Calculated properties

- Cr3WO6 (R-3): r²SCAN+U largest site-resolved magnetic moment 2.42 μB, magnetisation μ0M 0.00 T, energy of the lowest non-ferromagnetic order relative to the ferromagnetic state -232 meV per magnetic atom
- Mn2VAl (Fm-3m): DFT (r2SCAN) magnetization M 1.04 μB/atom; vs lab value: saturation moment per atom = 0.485 μB (L21, 5 K)
- cubic TcSrO3: DFT (r2SCAN) strain ε of the best symmetry-retaining coincidence lattice with Ni(001) 12.2 %, MCIA on the nickel (001) substrate for mismatch up to 2% 30 Å², epitaxial strain on Ni(001) (best simple symmetry-preserving lattice match) 12.2 %, epitaxial strain on Ni(001) (best simple match) 12.2 %
- NiMnN (P4/mmm): DFT (r2SCAN) computed VBM–CBM gap 0.00 eV
- ReHf (No. 221): DFT (r2SCAN) bulk modulus B0 218 GPa
- Fe2LaBaO6 (No. 225): DFT (r2SCAN) cell volume per atom 12.1 Å^3/atom
- MnCo3Si2 (P-3m1): DFT (r2SCAN) magnetization M 1.00 μB/atom
- TiOsP (P-62m): DFT (r2SCAN) D_calc 10.77 g/cc, signed distance to the hull of all other phases (positive above) 19 meV per atom, energy of cohesion 6.31 eV/atom, N(EF) 0.80 per eV per atom
- anti-Ruddlesden-Popper Ba4Sb2O: hybrid DFT (HSE06) computed VBM–CBM gap 1.16 eV
- OsHfP (No. 189), wavelength: 633, thickness: 10: DFT (r2SCAN) minimum principal-axis plasma energy ħω_p,min 2.28 eV, optical reflectivity at a wavelength of 633 nm 47 %, plasmonic quality factor −ε1/ε2 at 633 nm 0.00, L* value 75, CIELAB red–green component -1, yellowness (b*) -2
- CrVO3 (Cmcm): r²SCAN+U largest site-resolved magnetic moment 2.14 μB, magnetisation μ0M 0.00 T, energy of the lowest non-ferromagnetic order relative to the ferromagnetic state -25 meV per magnetic atom
- MnTa2O6 (manganese tantalate) (No. 136): DFT (r2SCAN) D_calc 8.05 g/cc, energy of cohesion 6.91 eV/atom; vs lab value: MnTa2O6 (tantalite, Pbcn): density = 8.1 g/cm³
- Mg4NCl5 (No. 15): r²SCAN+U magnetization M 0.00 μB/atom
- YMnAsO (P4/nmm): r²SCAN+rVV10 ΔEf -2.18 eV/atom
- SnGaNiMn6 (No. 156): DFT (r2SCAN) magnetization M 0.00 μB/atom
- Sn3Fe4V2Ti3 (No. 164): DFT (r2SCAN) D_calc 7.40 g/cc, signed distance to the hull of all other phases (positive above) 114 meV per atom, energy of cohesion 4.45 eV/atom, N(EF) 0.63 per eV per atom
- BaMgGeO4 (P63): hybrid DFT (HSE06) computed VBM–CBM gap 5.16 eV
- LiSrFeAs2 (P3m1): DFT (r2SCAN) cell volume per atom 22.2 Å^3/atom
- CsFeF4 (P4/mmm): r²SCAN+U strain ε of the best symmetry-retaining coincidence lattice with Fe(001) 2.7 %
- Al6Ni2Co3Mn4 (No. 139): DFT (r2SCAN) cell volume per atom 12.3 Å^3/atom
- Li3Sb (Fm-3m): DFT (r2SCAN) ΔEf -0.73 eV/atom
- GaMn2NaO4 (No. 121): r²SCAN+U computed VBM–CBM gap 1.82 eV
- Ni4DyB (No. 191): r²SCAN+U energy of the trivalent state relative to the divalent state -2.36 eV per ion, divalent-to-trivalent volume collapse 2.8 %
- CrFeO3 (No. 148): r²SCAN+U ΔEf -2.03 eV/atom